Calculated properties

In2Se5Sr2 (space group Ima2) / r²SCAN+rVV10 / calculated energy band gap: 0.52 eV